DFT results

At the r²SCAN+rVV10 level, atomic N adsorbed on bare Rh(111) (coverage 1.01 per nm²) shows a shortest interfacial N-Rh bond, adsorbate N to substrate Rh of 1.88 angstrom.